hybrid DFT (HSE06) run on orthorhombic CrCa3O4 [Pmmm] finished: formation energy = -2.71 eV per atom
r²SCAN+rVV10 run on orthorhombic Al2ZnGeSe6 [Fdd2] finished: formation energy = -0.75 eV per atom
DFT (r2SCAN) run on orthorhombic perovskite InBiO3 [Pna21] finished: formation energy = -1.54 eV per atom
r²SCAN+rVV10 run on orthorhombic CdCuSi3As5 [Fdd2] finished: formation energy = -0.11 eV per atom
DFT (r2SCAN) run on rhombohedral TiBaP2 [R-3m] finished: formation energy = -1.09 eV per atom
DFT (PBEsol) run on orthorhombic Fe2NbLiP2 [Pmma] finished: formation energy = -0.77 eV per atom
r²SCAN+rVV10 run on rhombohedral FeCo2Se3 [R-3c] finished: formation energy = -0.25 eV per atom
r²SCAN+rVV10 run on monoclinic Sn2La2O5 [P2/c] finished: formation energy = -2.68 eV per atom
DFT (r2SCAN) run on RbN [C2/m] finished: formation energy = -0.14 eV per atom
r²SCAN+rVV10 run on Zn4SnO5 [Pbca] finished: formation energy = -1.61 eV per atom
DFT (r2SCAN) run on monoclinic FeSrAsO [P21/m] finished: formation energy = -1.45 eV per atom
r²SCAN+rVV10 run on ZrMoO5 [P-1] finished: formation energy = -2.79 eV per atom
r²SCAN+rVV10 run on TiMnAuP [Pmm2] finished: formation energy = -0.79 eV per atom
r²SCAN+rVV10 run on Ga2AlSbTe6 [P21/c] finished: formation energy = -0.35 eV per atom
r²SCAN+rVV10 run on Ta2Te5 [Pmm2] finished: formation energy = -0.35 eV per atom
DFT (r2SCAN) run on tetragonal MnMoSmGe2 [P4/nmm] finished: formation energy = -0.51 eV per atom
DFT (r2SCAN) run on LaTi4Pd2 [P42/mnm] finished: formation energy = -0.34 eV per atom
DFT (r2SCAN) run on Er4Fe2NiCuC4 [P42/mmc] finished: formation energy = -0.39 eV per atom
r²SCAN+U run on MnFe2IrO6 [R-3] finished: formation energy = -1.50 eV per atom
DFT (r2SCAN) run on monoclinic Sn5C [Pm] finished: formation energy = 0.07 eV per atom
r²SCAN+rVV10 run on cubic Pb3CaSe4 [Pm-3m] finished: formation energy = -1.07 eV per atom
DFT (r2SCAN) run on GeW2O6 [P21/m] finished: formation energy = -2.03 eV per atom
r²SCAN+rVV10 run on Si3As2Se3 [Cmc21] finished: formation energy = -0.28 eV per atom
SCAN run on cubic AlHgSc [F-43m] finished: formation energy = -0.53 eV per atom
DFT (r2SCAN) run on triclinic AgSr2F7 [P-1], without spin polarization finished: formation energy = -3.02 eV per atom
r²SCAN+U+rVV10 run on orthorhombic IrRuO5 [C2221] finished: formation energy = -0.81 eV per atom
r²SCAN+rVV10 run on TiSiOF6 [P21] finished: formation energy = -3.48 eV per atom
DFT (r2SCAN) run on monoclinic RuCaSb2Te6 [P2/m] finished: formation energy = -0.52 eV per atom
DFT (r2SCAN) run on rutile GeO2 [P42/mnm] finished: formation energy = -1.82 eV per atom; vs experimental value: formation enthalpy -580.2 kJ/mol (crII, 298.15 K)
r²SCANh run on CaYAl2Ta4O12 [Pmmm] finished: formation energy = -3.05 eV per atom
r²SCAN+rVV10 run on monoclinic Y2CaPo4 [P2/m] finished: formation energy = -1.42 eV per atom
DFT (r2SCAN) run on trigonal Al4GeC2 [P-3m1] finished: formation energy = 0.12 eV per atom